| crystal | symmetry | functional | result |
|---|---|---|---|
| Si7Se12S2 | Ibam, No. 72 | r²SCAN with the gap of HSE06, with independent particles | film's extinction coefficient k at 193 nm 0.91; film's refractive index n at 193 nm 2.44 |
| NiIr2O6 | P42/mnm, No. 136 | r²SCAN, with independent particles | film's extinction coefficient k at 193 nm 1.42; film's refractive index n at 193 nm 2.06 |
| Al2WO6 | P42/mnm, No. 136 | r²SCAN+U with the gap of HSE06, with independent particles | film's extinction coefficient k at 193 nm 1.03; film's refractive index n at 193 nm 1.42 |
| stibiotantalite (TaSbO4) | - | r²SCAN+rVV10 with the gap of HSE06, with independent particles | film's extinction coefficient k at 193 nm 1.45; film's refractive index n at 193 nm 2.48 |
| GdYO2Se | P3m1, No. 156 | r²SCAN with the gap of HSE06, with independent particles | film's extinction coefficient k at 193 nm 0.90; film's refractive index n at 193 nm 2.87 |
| PbCu3Ti2O7 | P63/mcm, No. 193 | r²SCAN, with independent particles | film's extinction coefficient k at 193 nm 1.37; film's refractive index n at 193 nm 2.17; thickness for an optical density of 3 at 193 nm 77 nm |
| As2O2S | P1, No. 1 | r²SCAN+rVV10 with the gap of HSE06, with independent particles | film's extinction coefficient k at 193 nm 1.28; film's refractive index n at 193 nm 2.29 |
| TaOsAs | Pnma, No. 62 | r²SCAN, with independent particles | film's extinction coefficient k at 193 nm 2.24; film's refractive index n at 193 nm 2.38; thickness for an optical density of 3 at 193 nm 46 nm |
| Hf4NbIrBi2 | I4/mcm, No. 140 | r²SCAN, with independent particles | film's extinction coefficient k at 193 nm 2.61; film's refractive index n at 193 nm 1.97; thickness for an optical density of 3 at 193 nm 40 nm |
| MnRuAl3 | P3m1, No. 156 | r²SCAN, with independent particles | film's extinction coefficient k at 193 nm 2.33; film's refractive index n at 193 nm 1.78; thickness for an optical density of 3 at 193 nm 46 nm |
| FePdP | P4/nmm, No. 129 | r²SCAN, with independent particles | film's extinction coefficient k at 193 nm 1.60; film's refractive index n at 193 nm 1.88 |
| CsTi2SbO6 | P63, No. 173 | r²SCAN with the gap of HSE06, with independent particles | film's extinction coefficient k at 193 nm 1.20; film's refractive index n at 193 nm 2.32 |
| orthorhombic lead hafnate | Pbam, No. 55 | r²SCAN with the gap of HSE06, with independent particles | film's extinction coefficient k at 193 nm 1.48; film's refractive index n at 193 nm 2.98 |
| MgRhBi | F-43m | r²SCAN+rVV10, with independent particles | film's extinction coefficient k at 193 nm 2.06; film's refractive index n at 193 nm 2.13; thickness for an optical density of 3 at 193 nm 51 nm |
| WOs2Al3Ge2 | P4/mmm | r²SCAN, with independent particles | film's extinction coefficient k at 193 nm 2.82; film's refractive index n at 193 nm 2.65; thickness for an optical density of 3 at 193 nm 36 nm |
| Na2YScS4 | R-3m, No. 166 | r²SCAN with the gap of HSE06, with independent particles | film's extinction coefficient k at 193 nm 1.11; film's refractive index n at 193 nm 2.24 |
| SrYNiH5 | P21/m, No. 11 | r²SCAN with the gap of HSE06, with independent particles | film's extinction coefficient k at 193 nm 1.35; film's refractive index n at 193 nm 2.06 |
| stibioclaudetite (SbAsO3) | - | r²SCAN+rVV10 with the gap of HSE06, with independent particles | film's extinction coefficient k at 193 nm 1.17; film's refractive index n at 193 nm 2.37 |
| MgAu2O4 | C2221 | r²SCAN with the gap of HSE06, with independent particles | film's extinction coefficient k at 193 nm 1.34; film's refractive index n at 193 nm 1.68 |
| Rb2In2TeS3 | Fmm2 | r²SCAN+rVV10 with the gap of HSE06, with independent particles | film's extinction coefficient k at 193 nm 1.60; film's refractive index n at 193 nm 2.39 |
| Ba16Ga8TaNb7O48 | P3m1 | r²SCAN with the gap of HSE06, with independent particles | film's extinction coefficient k at 193 nm 1.09; film's refractive index n at 193 nm 2.29 |
| MgPdF6 | P-31c, No. 163 | r²SCAN with the gap of HSE06, with independent particles | film's extinction coefficient k at 193 nm 0.85; film's refractive index n at 193 nm 2.26 |
| Rb2YScS4 | R-3m, No. 166 | r²SCAN with the gap of HSE06, with independent particles | film's extinction coefficient k at 193 nm 0.99; film's refractive index n at 193 nm 2.10 |
| silver tetrathiophosphate | Pmn21, No. 31 | r²SCAN+rVV10 with the gap of HSE06, with independent particles | film's extinction coefficient k at 193 nm 1.35; film's refractive index n at 193 nm 2.29 |